Calculated properties

Calculations on the gas-phase ion-pair formation e⁻ + PCl2(SMe) → PCl(SMe)⁺ + Cl⁻ + e⁻ with PBE0-D3(BJ)//ωB97X-D3(BJ) (remark: not checked against measurements) yield a thermochemical reaction threshold ΔE(0 K) of 7.32 eV.
Calculations on the electron-induced cleavage of a free Ga(OH)2 molecule into neutral Ga(OH), the OH⁺ fragment ion and 2 outgoing electrons with CCSD(T)//ωB97X-D3(BJ) (remark: not checked against measurements) yield a thermochemical reaction threshold ΔE(0 K) of 15.07 eV.
Calculations on the gas-phase dissociative ionization e⁻ + AlMe3(PMe3) → AlMe3 + PMe3⁺ + 2 e⁻ with B2GP-PLYP-D3(BJ)//ωB97X-D3(BJ) (remark: not checked against measurements) yield a thermochemical reaction threshold ΔE(0 K) of 8.64 eV.
With PBE0-D3(BJ)//ωB97X-D3(BJ), we obtain for the gas-phase dissociative ionization e⁻ + GaMe(NH3) → GaMe⁺ + NH3 + 2 e⁻ (remark: not checked against measurements) a thermochemical reaction threshold ΔE(0 K) of 8.05 eV.
With ωB97M-V//ωB97X-D3(BJ), we obtain for the dipolar dissociation (DD) channel e⁻ + MoH2 → H⁻ + [MoH]⁺ + e⁻ (gas phase) (remark: not checked against measurements) a thermochemical reaction threshold ΔE(0 K) of 9.16 eV.
With PBE0-D3(BJ)//ωB97X-D3(BJ), we obtain for the gas-phase dissociative ionization e⁻ + OsMe → Os⁺ + CH3 + 2 e⁻ (remark: not checked against measurements) a thermochemical reaction threshold ΔE(0 K) of 10.80 eV.
Calculations on the gas-phase dissociative ionization e⁻ + GePhCl3 → GeCl3 + Ph⁺ + 2 e⁻ with r2SCAN-D4//ωB97X-D3(BJ) (remark: not checked against measurements) yield a thermochemical reaction threshold ΔE(0 K) of 11.65 eV.
With PBE0-D3(BJ)//ωB97X-D3(BJ), we obtain for the gas-phase dissociative ionization e⁻ + Ta(NtBu)(OH) → Ta(OH)⁺ + NtBu + 2 e⁻ (remark: not checked against measurements; a ground state's spin is unsure) a thermochemical reaction threshold ΔE(0 K) of 12.74 eV.
Calculations on the gas-phase dissociative ionization e⁻ + LaI3 → LaI2⁺ + I + 2 e⁻ with ωB97M-V//ωB97X-D3(BJ) (remark: not checked against measurements; includes a large, rough spin-orbit shift) yield a thermochemical reaction threshold ΔE(0 K) of 9.79 eV.
With ωB97M-V//ωB97X-D3(BJ), we obtain for the gas-phase DEA reaction ReOF + e⁻ → ReF⁻ + O (remark: not checked against measurements) a thermochemical reaction threshold ΔE(0 K) of 5.29 eV.
With PBE0-D3(BJ)//ωB97X-D3(BJ), we obtain for the gas-phase dissociative electron attachment e⁻ + WF6(NHMe2) → WF6⁻ + HNMe2 (remark: not checked against measurements) a thermochemical reaction threshold ΔE(0 K) of -2.35 eV.
Calculations on the gas-phase dissociative electron attachment e⁻ + SiF3(NEtMe) → SiF2(NEtMe)⁻ + F with CCSD(T)//ωB97X-D3(BJ) (remark: not checked against measurements) yield a thermochemical reaction threshold ΔE(0 K) of 5.26 eV.
Calculations on the gas-phase DEA reaction Si(SiH3)F3 + e⁻ → Si(SiH3)F2 + F⁻ with r2SCAN-D4//ωB97X-D3(BJ) (remark: not checked against measurements) yield a thermochemical reaction threshold ΔE(0 K) of 3.40 eV.
Calculations on the gas-phase dissociative ionization e⁻ + AlMe3(PH3) → AlMe2(PH3)⁺ + CH3 + 2 e⁻ with B2GP-PLYP-D3(BJ)//ωB97X-D3(BJ) (remark: not checked against measurements) yield a thermochemical reaction threshold ΔE(0 K) of 8.65 eV.
Calculations on dissociative ionization of gas-phase TaOF3 by electron impact to give TaF3⁺ + O + 2e⁻ with CCSD(T)//ωB97X-D3(BJ) (remark: not checked against measurements) yield a thermochemical reaction threshold ΔE(0 K) of 16.21 eV.
With CCSD(T)//ωB97X-D3(BJ), we obtain for the appearance of O⁺ from gaseous RuO3F under electron impact (co-products: RuO2F + 2 e⁻) (remark: not checked against measurements; some of this molecule's thresholds have a large triples correction) a thermochemical reaction threshold ΔE(0 K) of 16.72 eV.
With B2GP-PLYP-D3(BJ)//ωB97X-D3(BJ), we obtain for the dipolar dissociation (DD) channel e⁻ + SnFCl → F⁻ + [SnCl]⁺ + e⁻ (gas phase) (remark: not checked against measurements) a thermochemical reaction threshold ΔE(0 K) of 8.83 eV.
With B2GP-PLYP-D3(BJ)//ωB97X-D3(BJ), we obtain for dissociative ionization of gas-phase InClBr2 by electron impact to give InClBr⁺ + Br + 2e⁻ (remark: not checked against measurements) a thermochemical reaction threshold ΔE(0 K) of 11.09 eV.
With r2SCAN-D4//ωB97X-D3(BJ), we obtain for the gas-phase dissociative ionization e⁻ + CHClBrI → CHClBr + I⁺ + 2 e⁻ a thermochemical reaction threshold ΔE(0 K) of 12.10 eV.
Calculations on the gas-phase ion-pair formation e⁻ + SiCpF3 → SiCpF2⁺ (rearranged) + F⁻ + e⁻ with PBE0-D3(BJ)//ωB97X-D3(BJ) (remark: not checked against measurements) yield a thermochemical reaction threshold ΔE(0 K) of 10.11 eV.
With ωB97M-V//ωB97X-D3(BJ), we obtain for the gas-phase dissociative ionization e⁻ + TiCl3(NCO) → TiCl3 + NCO⁺ + 2 e⁻ (remark: not checked against measurements) a thermochemical reaction threshold ΔE(0 K) of 15.42 eV.
With PBE0-D3(BJ)//ωB97X-D3(BJ), we obtain for the gas-phase ion-pair formation e⁻ + GeF(dmamp) → Ge(dmamp)⁺ + F⁻ + e⁻ (dmamp: 1-dimethylamino-2-methyl-2-propoxo) (remark: not checked against measurements) a thermochemical reaction threshold ΔE(0 K) of 7.52 eV.
With ωB97M-V//ωB97X-D3(BJ), we obtain for the gas-phase DEA reaction ReO2Br + e⁻ → ReO2 + Br⁻ (remark: not checked against measurements) a thermochemical reaction threshold ΔE(0 K) of 0.84 eV.
With ωB97M-V//ωB97X-D3(BJ), we obtain for the gas-phase dissociative ionization e⁻ + CuCp(PF3) → CuCp⁺ + PF3 + 2 e⁻ (remark: not checked against measurements) a thermochemical reaction threshold ΔE(0 K) of 9.24 eV.